## amorphous SiO2 film surface with an areal OH density of 4.1/nm², reaction OH* + EtOH → OEt* + H2O (EtOH = ethanol), A = 1.45 nm², P = 10 Pa
transition-state theory on optB88-vdW//r2SCAN+rVV10 results
remark: r2SCAN+rVV10 missed its lab check on sticking probabilities; a higher saddle may lie on the way; one patch of a glass that a learned potential made; the saddle covers only part of the step; the slab has a lower form
log10 of the net turnover frequency in s⁻¹ at 150 °C, neglecting competing reactions: -4.2
log10 of the net turnover frequency in s⁻¹ at 250 °C, neglecting competing reactions: -3.5
log10 of the net turnover frequency in s⁻¹ at 350 °C, neglecting competing reactions: -3.1
log10 of the net turnover frequency in s⁻¹ at 450 °C, neglecting competing reactions: -2.9